Calculated properties

A neutral vacancy on the indium sublattice (VIn) (site 2 of 3) in ordered Sc0.5In0.5N (Amm2) (24-atom cell) was studied in optB88-vdW (remark: doubtful: the moment doesn't fit the electron count, so bands are partly filled on this k-mesh), where its total spin magnetic moment of the cell equals 0.853 μB and its highest spin moment of any atom equals 0.082 μB.
Iron on the gallium site (FeGa) (site 1 of 3) in indium gallium arsenide (InGa5As6) (Pmm2) (1 in 10) was studied in DFT (PBEsol) (remark: doubtful: the moment doesn't fit the electron count, so bands are partly filled on this k-mesh), where its total spin magnetic moment of the cell equals 3.718 μB and its highest spin moment of any atom equals 2.822 μB.
C substituting for N (site 3 of 6) in Zn6WTeN8 (Pm) (6.25% C) was studied in r2SCAN meta-GGA, where its total spin magnetic moment of the cell equals 0.997 μB and its highest spin moment of any atom equals 0.294 μB.
Within DFT (PBE), Se substituting for P (8-fold site) in Sr3P4 (Cc) (1 in 16) (remark: doubtful) is found to have a total spin magnetic moment of the cell of 0.333 μB and a highest spin moment of any atom of 0.039 μB.
Tin on the aluminum site (SnAl) in B1 aluminium nitride (1 in 16) was studied in SCAN (remark: doubtful: the moment doesn't fit the electron count, so bands are partly filled on this k-mesh), where its total spin magnetic moment of the cell equals 0.594 μB and its highest spin moment of any atom equals 0.247 μB.
A neutral vacancy on the chlorine sublattice (VCl) in thorium chloride (ThCl4) (I41/amd) (30-atom cell) was studied in DFT (PBEsol), where its total spin magnetic moment of the cell equals 1 μB and its highest spin moment of any atom equals 0.199 μB.
Within DFT (PBE), arsenic on the tellurium site (AsTe) in ordered Mg0.5Hg0.5Se0.75Te0.25 (P3m1) (1 in 4) (remark: doubtful: the moment doesn't fit the electron count, so bands are partly filled on this k-mesh) is found to have a total spin magnetic moment of the cell of 0.556 μB and a highest spin moment of any atom of 0.124 μB.
B substituting for Si (site 1 of 4) in SiO2 (P1) (1 in 8) was studied in r2SCAN meta-GGA, where its total spin magnetic moment of the cell equals 1 μB and its highest spin moment of any atom equals 0.298 μB.
Neutral antisite aluminum on the selenium sublattice (AlSe) in a sheet of ordered AlSe0.5S0.5 (36-atom cell) was studied in PBE+D3(BJ), where its total spin magnetic moment of the cell equals 1 μB and its highest spin moment of any atom equals 0.072 μB.
Within DFT (PBE), a neutral vacancy on the indium sublattice (VIn) (site 1 of 3) in ordered In1.5Al0.5O3 (R3) (40-atom cell) is found to have a total spin magnetic moment of the cell of 3 μB and a highest spin moment of any atom of 0.446 μB.
Fluorine on the oxygen site (FO) (site 3 of 3) in ordered Mg0.8Zn0.2O (R-3m) (1 in 20) was studied in DFT (PBE) (remark: doubtful), where its total spin magnetic moment of the cell equals 0.125 μB and its highest spin moment of any atom equals 0.008 μB.
A neutral Mg-on-Si antisite in Mg2SnSiN4 (I-4) (32-atom cell) was studied in PW91 (remark: doubtful: a missing or small moment may come from starting with too little spin, or none), where its total spin magnetic moment of the cell equals 0.000 μB and its highest spin moment of any atom equals 0.000 μB.